Formula & Space group & Functional & Conduction-band effective mass [mₑ] \\
\hline
monoclinic Ru$_{2}$Tm$_{5}$O$_{12}$ & #12 & r²SCAN & 6.80 \\